Simulation summary

the first transition state in the aqueous oxidation of the Si-H bond of SiH(SiH3)F-H (a cluster model of silicon) by H2O2, 3 further explicit waters, etchant at 1 mol/L, multistep oxidation; at this point: Si-O forms and H transfer / B3LYP-D4/C-PCM / Si–H_LG distance (LG: leaving group): 1.487 Å / magnitude of the imaginary wavenumber: 363 cm⁻¹ / length of the partially formed Si-O bond: 1.996 Å / forming bond–leaving group bond angle: 80 degrees